First-principles data

compound & space group & method & incompressibility [GPa] \\
\hline
trigonal ScInPo$_2$ & P$\bar{3}$m1, trigonal & DFT-PBEsol & 36 \\
monoclinic SnPtSSe$_3$ & Pm, monoclinic & rVV10 & 44 \\
tetragonal La$_4$Si$_2$O & I4/mmm, tetragonal & MACE-MPA-0 (machine-learned potential) & 59 \\
tetragonal Y$_4$Hf$_3$ & I4/mmm, tetragonal & DFT-r2SCAN & 55 \\